{"compound": "zinc monoarsenide", "space_group": "Pbca", "method": "r2SCAN + SOC", "remark": "The undoped crystal's own electrons and holes change the coefficient by 10 μV/K or more up to 10¹⁸ per cm³ at 600 K and up to 10¹⁹ at 900 K, and the second set's often at heavier doping and lower temperature too. Those values hang on the gap, and on giving electrons and holes the same relaxation time. r2SCAN usually makes a gap too narrow. HSE06 gives these bands a gap of 0.90 eV", "undoped electrical conductivity over relaxation time at 300 K [×10¹⁸ per Ω m s]": 2.1e-05, "undoped electrical conductivity over relaxation time at 600 K [×10¹⁸ per Ω m s]": 0.022, "undoped electrical conductivity over relaxation time at 900 K [×10¹⁸ per Ω m s]": 0.29}
{"compound": "BiAg₃S₃", "space_group": "R3c", "method": "r2SCAN + SOC", "remark": "The undoped crystal's own electrons and holes change the coefficient by 10 μV/K or more up to 10¹⁸ per cm³ at 900 K, and the second set's often at heavier doping and lower temperature too. Those values hang on the gap, and on giving electrons and holes the same relaxation time. r2SCAN usually makes a gap too narrow. HSE06 gives these bands a gap of 1.28 eV", "undoped electrical conductivity over relaxation time at 600 K [×10¹⁸ per Ω m s]": 0.0027, "undoped electrical conductivity over relaxation time at 900 K [×10¹⁸ per Ω m s]": 0.059}
{"compound": "ordered CdTe₀.₂₅Se₀.₇₅", "space_group": "P4̄3m", "method": "HSE06 + SOC", "undoped electrical conductivity over relaxation time at 900 K [×10¹⁸ per Ω m s]": 0.0028}
{"compound": "Pd3TlH", "space_group": "Pm-3m", "method": "HSE06 + SOC", "undoped electrical conductivity over relaxation time at 300 K [×10¹⁸ per Ω m s]": 170, "undoped electrical conductivity over relaxation time at 600 K [×10¹⁸ per Ω m s]": 170, "undoped electrical conductivity over relaxation time at 900 K [×10¹⁸ per Ω m s]": 170}
{"compound": "Ge₃Te₂Se", "space_group": "C2/m", "method": "r2SCAN + SOC", "remark": "The undoped crystal's own electrons and holes change the coefficient by 10 μV/K or more up to 10¹⁸ per cm³ at 300 K, up to 10¹⁹ at 600 K and up to 10²⁰ at 900 K, and the second set's often at heavier doping and lower temperature too. Those values hang on the gap, and on giving electrons and holes the same relaxation time. r2SCAN usually makes a gap too narrow. HSE06 gives these bands a gap of 0.31 eV", "σ/τ in the direction of maximum conductivity at zero doping and T = 300 K [×10¹⁸ per Ω m s]": 0.47, "σ/τ in the direction of maximum conductivity at zero doping and T = 600 K [×10¹⁸ per Ω m s]": 3.1, "σ/τ in the direction of maximum conductivity at zero doping and T = 900 K [×10¹⁸ per Ω m s]": 9.5, "electrical conductivity divided by relaxation time (undoped, second-best conducting axis, 300 K) [×10¹⁸ per Ω m s]": 0.43, "electrical conductivity divided by relaxation time (undoped, second-best conducting axis, 600 K) [×10¹⁸ per Ω m s]": 3.1, "electrical conductivity divided by relaxation time (undoped, second-best conducting axis, 900 K) [×10¹⁸ per Ω m s]": 9.1}
{"compound": "Cd₂HgTe₂Se", "space_group": "Cmc2₁", "method": "HSE06 + SOC", "undoped electrical conductivity over relaxation time at 600 K [×10¹⁸ per Ω m s]": 0.0016, "undoped electrical conductivity over relaxation time at 900 K [×10¹⁸ per Ω m s]": 0.037}
{"compound": "ThGeSe", "space_group": "I4/mmm", "method": "r2SCAN + SOC", "remark": "The undoped crystal's own electrons and holes change the coefficient by 10 μV/K or more up to 10²¹ per cm³ at 300 K, up to 10²¹ at 600 K and up to 10²¹ at 900 K, and the second set's often at heavier doping and lower temperature too. Those values hang on the overlap, and on giving electrons and holes the same relaxation time. r2SCAN can close a real gap", "intrinsic a-axis conductivity normalised by the relaxation time τ at 300 K [×10¹⁸ per Ω m s]": 310, "intrinsic a-axis conductivity normalised by the relaxation time τ at 600 K [×10¹⁸ per Ω m s]": 320, "intrinsic a-axis conductivity normalised by the relaxation time τ at 900 K [×10¹⁸ per Ω m s]": 360, "undoped electrical conductivity over relaxation time along the c axis at 300 K [×10¹⁸ per Ω m s]": 23, "undoped electrical conductivity over relaxation time along the c axis at 600 K [×10¹⁸ per Ω m s]": 22, "undoped electrical conductivity over relaxation time along the c axis at 900 K [×10¹⁸ per Ω m s]": 22}
{"compound": "In₄P₆N₁₂S", "space_group": "Cm", "method": "r2SCAN + SOC", "remark": "The undoped crystal's own electrons and holes change the coefficient by 10 μV/K or more up to 10¹⁹ per cm³ at 900 K, and the second set's often at heavier doping and lower temperature too. Those values hang on the gap, and on giving electrons and holes the same relaxation time. r2SCAN usually makes a gap too narrow. HSE06 gives these bands a gap of 1.52 eV", "undoped electrical conductivity over relaxation time at 600 K [×10¹⁸ per Ω m s]": 0.00046, "undoped electrical conductivity over relaxation time at 900 K [×10¹⁸ per Ω m s]": 0.018}